DFT results

Calculations on conduction electrons in LaAg3S3 [R-3, no. 148] with HSE06 + SOC yield a thermoelectric power at 600 K and a carrier density of 1e+18 cm⁻³ of -419 uV/K, a thermoelectric power at 600 K and a carrier density of 1e+19 cm⁻³ of -228 uV/K and a thermoelectric power at 600 K and a carrier density of 1e+20 cm⁻³ of -80 uV/K.

With HSE06 + SOC, we obtain for hole carriers in Mg4Te3Se [R3m, no. 160] a thermoelectric power at 600 K and a carrier density of 1e+18 cm⁻³ of 542 uV/K, a thermoelectric power at 600 K and a carrier density of 1e+19 cm⁻³ of 346 uV/K, a thermoelectric power at 600 K and a carrier density of 1e+20 cm⁻³ of 170 uV/K and a thermoelectric power at 600 K and a carrier density of 1e+21 cm⁻³ of 86 uV/K.